First-principles data

Formula, Case, Functional, Remark, Result
amorphous SiO2 with 2.1 OSiMe3 and 2.1 OH groups per nm², "one impact of a neutral 50 eV Ar atom, incident along the normal, aimed at a point 0.1 Å from the highest Si atom, on a line that passes 1.55 Å from H 1.8 Å above the top and 1.67 Å from H 1.9 Å above the top, slab at 0 K, at the moment of the greatest force on the projectile", RPBE on r2SCAN geometries, "not checked against measurements; one trajectory, not a mean; a learned potential made the glass", potential energy (relative to the slab at rest and the projectile far away) 26.92 eV
product complex of the gas-phase abstraction Pt(MeCp)(CH3)3 + F → Pt(MeCp)(CH2)(CH3)2 + HF, doublet, r2SCAN-D4//ωB97X-D3(BJ), not checked against measurements, enthalpy at 298 K relative to the separated reactants -200.5 kJ/mol
"hydroxylated wurtzite ZnO(0001), with 5.6 bridging OH per nm²", "reaction O-H* + Ta(NMe2)5 → O-Ta(NMe2)4* + HNMe2 (first ligand exchange), 1.08 nm² cell", RPBE//r2SCAN+rVV10, r2SCAN+rVV10 missed its lab check on barriers; the polar slab has an unscreened field, activation barrier (from the adsorbed state) 0.24 eV; transition-state energy (relative to the separated reactants) 1.37 eV; reverse barrier (from the adsorbed products) 0.20 eV
amorphous ZrO2, "reaction Zr-O + CH3OH → Zr-OCH3 + H-O of one molecule with one Zr-O bond, at one 2.01 Å bond picked for a low transition state, with the attacked Zr bonded to 7 O, and the leaving O to 2 Zr at an angle of 150° to the bond", r2SCAN on r2SCAN+rVV10 geometries, the same calculation in r2SCAN+rVV10 missed its lab check on reaction energies; a learned potential made the glass; other bonds change too; the search is unsure in glasses with a metal; the molecule falls apart with no barrier; includes a lasting rearrangement of the glass, "reaction energy (from the free gas and the empty glass, negative if favourable) 0.34 eV"
SiHCl3 adsorbed on Si-terminated tetragonal WSi2(112) precovered with 8.0 Cl per nm², 1.24 nm² cell, rev-vdW-DF2, the surface itself rearranges; the layer rearranges into a lower form than its reference; may include a further rebuilding of the surface, net Bader charge on the adsorbate 0.01 e; work function change on adsorption 0.17 eV; highest harmonic wavenumber of the adsorbate 2227 cm-1
"short-circuited Ir/PbZr0.5Ti0.5O3/Ir heterostructure (tetragonal P4mm film, all layers (001)-oriented)", "16 cation planes thick, ending in (Zr,Ti)O2 below and PbO above, ordered alloy, fcc Ir strained to fit the film, abrupt single-domain model, polarized toward the top interface, planes counted from the interface that the polarization points away from", r2SCAN+rVV10, not checked against measurements, density of states at the Fermi level in cation plane 7 9e-07 per eV per cation; density of states at the Fermi level in cation plane 8 1e-06 per eV per cation; density of states at the Fermi level in cation plane 9 2e-06 per eV per cation; density of states at the Fermi level in cation plane 10 7.9e-06 per eV per cation; density of states at the Fermi level in cation plane 11 3e-05 per eV per cation; density of states at the Fermi level in cation plane 12 0.00011 per eV per cation
SnF4(001), "reaction Sn(tfac)3* + F* + Htfac(g) → Sn(tfac)4* + HF(g) (tfac = trifluoroacetylacetonate) at a top Sn atom (originally bonded to 6 F), 1.65 nm² cell", HSE06-D3(BJ)//r2SCAN+rVV10, "not checked against measurements; a state is an ion pair, not a neutral adsorbed molecule; a state may be metastable; crowded by its periodic images", reaction energy of the ligand's uptake -0.07 eV
diamond cubic silicon, "platinum–carbon complex (Pt(Si)–C(i)), net spin 1 μB at charge +1 and 0 μB at charge 0, in a metastable form at charge +1", HISS, the same atoms are lower as another defect; the spin is unsure, mass-weighted displacement ΔQ between the charge states (+1/0) 1.61 amu^½ Å; largest displacement of an atom between the charge states (+1/0) 0.13 Å